First-principles data

An O atom (bonded to 2 In, 1 Ga and 1 Zn; 3.70 Å from the defect) at an O vacancy holding one H (charge -1; as H on metal; the missing O was bonded to 1 In, 1 Ga and 2 Zn; nearest metals Ga at 1.7 Å, Zn at 1.9 Å, In at 2.4 Å, Zn at 2.5 Å and Ga at 3.5 Å) in a-InGaZnO4 cooled at a rate of 3 × 10¹² K/s was studied in r2SCAN (remark: such values missed their lab check; a learned potential made the glass; it may ionize in a larger cell; metals trap two of the electrons, and in HSE06 such forms are almost never as stable as charge +1), where its ¹⁷O quadrupolar coupling constant C_Q equals -2.57 MHz and its quadrupolar asymmetry parameter ηQ equals 0.84.